Calculated properties

We ran PBE on a (001)-oriented surface of AlSc2N3 (Immm, no. 71) (13.9 Å thin film) and found that its γ_surf is 2.57 J m-2.